crystal	symmetry	system	theory	remark	result
single tungsten adatom on Cu(100) whose surface layer is a quarter Ni	-	-	transition-state theory on r2SCAN+rVV10	not checked against measurements; a lower route may have been missed; functionals disagree on its spin; the added element's arrangement is assumed	single-path hopping rate in the most favourable direction at 25 °C 2.6e-09 s⁻¹; single-path hopping rate in the most favourable direction at 100 °C 4.8e-05 s⁻¹; single-path hopping rate in the most favourable direction at 250 °C 3.4 s⁻¹; single-path hopping rate in the most favourable direction at 400 °C 1600 s⁻¹
MgO	-	(Li_Mg + Li_Mg) complex, ground-state structure at each charge state q	DFT-HSE06	the supercell may bias an open shell's anisotropy; not checked against measurements	ε(0/-1) − E_VBM at ΔV/V = -1.5% (hydrostatic) 0.589 eV; ε(0/-1) − E_VBM at ΔV/V = +1.5% (hydrostatic) 0.602 eV; charge transition level ε(0/-1) relative to the VBM at -2% biaxial strain in the (001) plane, most favorable defect orientation 0.556 eV; charge transition level ε(0/-1) relative to the VBM at +2% biaxial strain in the (001) plane, most favorable defect orientation 0.611 eV; defect level E(0/-1) − Ev in the most stable orientation, uniaxially stressed along [110] to -1% strain 0.569 eV; defect level E(0/-1) − Ev in the most stable orientation, uniaxially stressed along [110] to +1% strain 0.588 eV
La2O3(0001) (hexagonal, hydroxylated, 10.0 OH/nm²)	-	C atom (in C4H10AlO; bonded to 3 H and Al) of the adsorbed product of the step O-H* + AlMe2(OiPr) → O-AlMe(OiPr)* + CH4, areal coverage of 0.83 per square nanometer	HSE06 ΔSCF on r2SCAN+rVV10 geometries	not checked against measurements; one of several forms of this termination; the surface is metastable, as it has a lower form; the product may have lower forms; a little less sure, as it converged slowly	C 1s photoelectron binding-energy shift ΔEb, taking C bonded to 3 H and Al in gaseous Me2Al(O-i-Pr) as zero -1.92 eV
β-Si3N4(0001) slab whose surface carries 6.0 F atoms and 6.0 NH species per nm²	-	ligand transfer F* + Hhfac → hfac* + HF, which hands hfac to a top Si atom (originally bonded to 3 N and 1 F), 1.50 nm^2 surface supercell	transition-state theory on HSE06-D3(BJ)//r2SCAN+rVV10	r2SCAN+rVV10 missed its lab check on barriers	lg(k/s⁻¹) at 150 °C, reactant already adsorbed -13.7; lg(k/s⁻¹) at 250 °C, reactant already adsorbed -8.7; lg(k/s⁻¹) at 350 °C, reactant already adsorbed -5.3
α-cristobalite SiO2(101) with 4.9 F per nm², then modified (O replaced by 2 F: 3.7 per nm²)	-	recoil ejection of OSiF3 from the surface, kick along the outward normal to the group OSiF3 as a whole, which has 1 O-Si bond to the surface and whose O lies 2.54 Å below the highest atom, 1.63 nm² cell at 0 K	r2SCAN molecular dynamics	not checked against measurements; the threshold for a recoil of one of its atoms alone could be quite different	min. recoil energy required for ejection 12.9 eV; ratio of the recoil energy threshold to the removal energy with atoms held fixed 2.00
bond-breaking step Ir(CH2CHCH2)3* → Ir(CH2CHCH2)2(CH2CHCH)* + H* on oxygen-precovered iridium (111), 7.4 O nm⁻²	-	cell cross-section 1.61 nm^2	harmonic transition-state theory on rev-vdW-DF2	this method missed its lab check on clean surfaces' barriers; the barrier may be too low, as DFT didn't follow the whole path; any barrier to entering the layer is left out; may be too fast, as any rise to the separated fragments isn't counted	log10 γ (reaction probability per gas-phase collision with the surface, no blocking by the layer, 300 °C) -0.8
the reaction CH2CH(CH2)O* + O* → CH2CH(CH)O* + OH* on Pt(111)	-	-	rev-vdW-DF2	this method missed its lab check	energy barrier measured from the isolated adsorbed reactants 1.35 eV
Hf–N bond cleavage in Hf(OH)3-NH2 (a cluster model of an oxidized hafnium nitride surface) by OH⁻ in aqueous solution	-	extra explicit H2O: 3, etchant: 1 mol/L, reaction type: hydrolysis	PBE0-D3(BJ)/SMD//B3LYP-D4	this method missed its lab check; includes the metal's uptake of water; the metal may hold too few waters	Gibbs energy change ΔG for forming the prereaction complex from the separated reactants at 25 °C -128.6 kJ/mol; G(TS) − ΣG(isolated reactants) for Hf–N bond cleavage at 25 °C -84.6 kJ/mol; free energy of the product complex with respect to the isolated reactants at 25 °C -114.3 kJ/mol
amorphous In-Ga-Zn oxide (In:Ga:Zn = 2:3:1)	-	Ga atom (bonded to 4 O; to 5 O without the defect; 2.14 Å from the defect) at an O vacancy holding one H (charge -1; as H on metal; the missing O was bonded to 1 In, 1 Ga and 2 Zn; nearest metals Zn at 1.8 Å, Zn at 1.9 Å, Ga at 2.1 Å, In at 2.4 Å and In at 3.4 Å)	LAK on r2SCAN geometries	such values missed their lab check; a learned potential made the glass; metals trap two of the electrons, and in HSE06 such forms are almost never as stable as charge +1	NQCC C_Q for Ga-71 47.8 MHz
SiC	P6_3mc	C PKA, 4H, [0.45 0.55 -1 0.12] PKA from one of the symmetry-inequivalent sites, CN = 4 (Si), 192-atom box, 0 K, E_PKA = 51.4 eV, 26° off a NN direction, impact parameter b = 0.8 Å for C at 3.0 Å downrange, single run	r2SCAN molecular dynamics	-	PKA displacement at t = 23.72 fs 2.81 Å; PKA displacement at t = 36.68 fs 2.90 Å; PKA displacement at t = 54.31 fs 2.95 Å; PKA displacement at t = 81.62 fs 3.34 Å; PKA displacement at t = 122.4 fs 3.11 Å; PKA displacement at t = 181.43 fs 2.84 Å
the aqueous cleavage of the Ga-O bond of GaF2(H2O)-OGa(OH)2(H2O) (a cluster model of Ga2O3) by F⁻	-	3 further explicit waters, etchant at 1 mol/L, a path on which the metal first binds the new group	ωB97M-V/SMD//B3LYP-D4	this method missed its lab check; the metal has fewer neighbors than in many solids, so may react far more easily than its film; the metal may hold too few waters; ωB97M-V's barriers on metals are below measured ones; forms with a further bridge, which can be much lower, were left out	implicit-solvent correction to the activation free energy at 25 °C 25.6 kJ/mol; ΔZPE‡ at 25 °C -4.4 kJ/mol; thermal enthalpy contribution to ΔG‡ at 25 °C -0.2 kJ/mol; -TΔS term in the Gibbs free energy barrier at 25 °C -2.3 kJ/mol
the reactant complex of the gas-phase ligand exchange SiF3CH3 + Al(CH3)3 → SiF2(CH3)2 + Al(CH3)2F	-	singlet	r2SCAN-D4//ωB97X-D3(BJ)	not checked against measurements	ΔH(298 K) relative to separated reactants -28.9 kJ/mol
a-In–Ga–Zn–O with cation ratio In:Ga:Zn = 1:1:2	-	Zn atom (bonded to 4 O; 3.46 Å from the defect) at an O vacancy holding one H (charge +1; as H on metal; the missing O was bonded to 1 In, 1 Ga and 2 Zn; nearest metals Ga at 1.8 Å, Zn at 2.2 Å, In at 2.5 Å, Zn at 2.9 Å and Ga at 3.2 Å)	DFT-r2SCAN	such values missed their lab check; a learned potential made the glass; the sign means little, as η is near 1	zinc-67 quadrupolar coupling C_Q 17.3 MHz; electric field gradient asymmetry parameter 0.95
wet-etch reaction in which liquid water breaks the Si-Si bond of silicon modeled as a SiH(SiH3)2-SiH3 cluster	-	adduct-free direct route in pure H₂O, 2 explicit waters in addition to the reactants	DLPNO-CCSD(T)/CBS//B3LYP-D4 plus ωB97M-V/SMD solvation	this method missed its lab check; the change with temperature is unreliable	log10 of the Eyring rate constant per bond (s⁻¹) in pure water at 80 °C -13.4; log10 of the Eyring rate constant per bond (s⁻¹) in pure water at 160 °C -10.0
gas-phase protolysis Sc(MeCp)3 + HI → Sc(MeCp)2I + MeCpH	-	MeCpH: 1-methylcyclopentadiene	PBE0-D3(BJ)//ωB97X-D3(BJ)	the same calculation in ωB97M-V missed its lab check on activation energies	ΔH‡(298 K) relative to separated reactants on the singlet surface -10.3 kJ/mol
N on O's site near the interface of amorphous HfO2 on amorphous InGaZn4O7	-	1.7 Å into the amorphous HfO2 from interface 2, at a site bonded to 3 Hf	HISS	one site in one model; includes a wider rearrangement of the stack; not converged with the cell's size; the same calculation in HSE06 missed its lab check	effective correlation energy U_eff at charge state +4 1.12 eV